Task: estimate the LAK on r2SCAN geometries result for a Zn atom (bonded to 4 O; 3.79 Å from the defect) at an O vacancy holding one H (charge -1; as H on metal; the missing O was bonded to 1 In, 1 Ga and 2 Zn; nearest metals Zn at 1.9 Å, Ga at 1.9 Å, In at 2.3 Å, Zn at 2.4 Å and Ga at 3.5 Å) in amorphous InGaZnO4 of low density (5.53 g/cm³) (remark: such values missed their lab check; a learned potential made the glass; it may ionize in a larger cell; metals trap two of the electrons, and in HSE06 such forms are almost never as stable as charge +1).
Answer: QCC C_Q for Zn-67 36.3 MHz

Q: What does HSE06 on r2SCAN geometries give for a Zn atom (bonded to 3 O and 1 H; to 3 O without the defect; 1.95 Å from the defect) at interstitial H (charge -1; as H on metal; nearest metals Zn at 1.6 Å, Zn at 1.8 Å, Zn at 1.9 Å, Zn at 3.3 Å and Zn at 3.4 Å) in gallium zinc oxide (amorphous, 1 Ga per 5 Zn) (remark: such values missed their lab check; a learned potential made the glass; usually not the lowest form at this charge)?
A: The QCC C_Q for Zn-67 is 39.1 MHz.

Q: What does LAK on r2SCAN geometries give for a Zn atom (bonded to 4 O; 3.64 Å from the defect) at an O vacancy holding one H (charge +1; as H on metal; the missing O was bonded to 2 In and 2 Ga; nearest metals Ga at 1.8 Å, Ga at 2.0 Å, In at 2.3 Å, In at 2.4 Å and Ga at 3.4 Å) in amorphous oxide with a metal composition of In:Ga:Zn = 4:1:1 (remark: such values missed their lab check; a learned potential made the glass)?
A: The QCC C_Q for Zn-67 is -26.9 MHz.

Q: What does r2SCAN give for a Zn atom (bonded to 4 O; 3.87 Å from the defect) at an O vacancy holding two H (charge +2; as one H on metal and a hydroxyl; the missing O was bonded to 1 Ga and 3 Zn; nearest metals Ga at 1.7 Å, Zn at 2.0 Å, Zn at 2.1 Å, Zn at 2.4 Å and Ga at 3.3 Å) in amorphous oxide with a metal composition of In:Ga:Zn = 1:3:6 (remark: such values missed their lab check; a learned potential made the glass; includes a lasting rearrangement of the glass)?
A: The QCC C_Q for Zn-67 is -25.7 MHz and the asymmetry ηQ of the quadrupole coupling tensor is 0.84.

Task: estimate the LAK on r2SCAN geometries result for a Zn atom (bonded to 4 O; 3.75 Å from the defect) at an O vacancy (charge 0; the missing O was bonded to 2 In, 1 Ga and 1 Zn; nearest metals Ga at 1.5 Å, In at 1.9 Å, Zn at 2.0 Å, In at 2.6 Å and Ga at 3.0 Å) in amorphous oxide with a metal composition of In:Ga:Zn = 3:1:2 (remark: such values missed their lab check; a learned potential made the glass).
Answer: QCC C_Q for Zn-67 -13.5 MHz

Task: estimate the LAK on r2SCAN geometries result for a Zn atom (bonded to 4 O at 1.92 to 2.00 Å) in amorphous oxide with a metal composition of In:Ga:Zn = 5:1:3 (defect-free, quenched sample 2) (remark: such values missed their lab check; a learned potential made the glass; the sign means little, as η is near 1).
Answer: QCC C_Q for Zn-67 19.3 MHz

Task: estimate the LAK on r2SCAN geometries result for a Zn atom (neighbours O at 1.93, 1.97 and 2.00 Å; H at 1.65 Å; nearest metal Zn at 2.94 Å; 1.65 Å from the defect) at an O vacancy holding one H (charge -1; as H on metal; the missing O was bonded to 4 Zn; nearest metals Zn at 1.9 Å, Zn at 2.1 Å, Zn at 2.1 Å, Zn at 2.8 Å and Zn at 3.0 Å) in amorphous oxide with a metal composition of In:Ga:Zn = 1:1:4 (remark: such values missed their lab check; a learned potential made the glass; it may ionize in a larger cell; metals trap two of the electrons, and in HSE06 such forms are almost never as stable as charge +1).
Answer: QCC C_Q for Zn-67 -10.5 MHz and asymmetry ηQ of the quadrupole coupling tensor 0.50

Q: What does HSE06 on r2SCAN geometries give for a Zn atom (bonded to 3 O at 1.86 to 1.92 Å) in amorphous In-Ga-Zn oxide (In:Ga:Zn = 2:1:1) (defect-free, quenched sample 7) (remark: such values missed their lab check; a learned potential made the glass)?
A: The QCC C_Q for Zn-67 is 52.3 MHz.

Task: estimate the HSE06 on r2SCAN geometries result for a Zn atom (bonded to 4 O; 3.14 Å from the defect) at interstitial H (charge +1; as a hydroxyl; nearest metals In at 2.6 Å, In at 2.8 Å, In at 2.9 Å, In at 3.0 Å and Ga at 3.1 Å) in amorphous oxide with a metal composition of In:Ga:Zn = 2:2:1 (remark: such values missed their lab check; a learned potential made the glass).
Answer: QCC C_Q for Zn-67 25.5 MHz

Q: What does HSE06 on r2SCAN geometries give for a Zn atom (bonded to 4 O; 1.75 Å from the defect) at an O vacancy (charge +2; the missing O was bonded to 1 In, 1 Ga and 2 Zn; nearest metals Zn at 1.7 Å, In at 2.3 Å, Ga at 2.5 Å, Zn at 3.1 Å and Zn at 3.3 Å) in amorphous In-Ga-Zn oxide (In:Ga:Zn = 1:1:2) (remark: such values missed their lab check; a learned potential made the glass; includes a lasting rearrangement of the glass; the sign means little, as η is near 1)?
A: The QCC C_Q for Zn-67 is -19.5 MHz.

Task: estimate the LAK on r2SCAN geometries result for a Zn atom (bonded to 5 O at 1.91 to 2.34 Å) in amorphous oxide with a metal composition of In:Ga:Zn = 2:1:2 (defect-free, quenched sample 3) (remark: such values missed their lab check; a learned potential made the glass).
Answer: QCC C_Q for Zn-67 -24.2 MHz

Task: estimate the r2SCAN result for a Zn atom (bonded to 4 O at 1.93 to 2.08 Å) in indium zinc oxide (amorphous, 1 In per 3 Zn) (defect-free, quenched sample 2) (remark: such values missed their lab check; a learned potential made the glass; the sign means little, as η is near 1).
Answer: QCC C_Q for Zn-67 -21.0 MHz and asymmetry ηQ of the quadrupole coupling tensor 0.90

Task: estimate the r2SCAN result for a Zn atom (bonded to 4 O; 2.31 Å from the defect) at an O vacancy (charge 0; the missing O was bonded to 1 In and 4 Zn; nearest metals Zn at 1.7 Å, Zn at 1.7 Å, In at 2.3 Å, Zn at 2.3 Å and Zn at 2.4 Å) in indium zinc oxide (amorphous, 1 In per 5 Zn) (remark: such values missed their lab check; a learned potential made the glass; it may ionize in a larger cell).
Answer: QCC C_Q for Zn-67 20.1 MHz and asymmetry ηQ of the quadrupole coupling tensor 0.48

Q: What does r2SCAN give for a Zn atom (bonded to 5 O at 2.04 to 2.46 Å) in indium zinc oxide (amorphous, 5 In per 1 Zn) (defect-free, quenched sample 2) (remark: such values missed their lab check; a learned potential made the glass)?
A: The QCC C_Q for Zn-67 is 19.1 MHz and the asymmetry ηQ of the quadrupole coupling tensor is 0.67.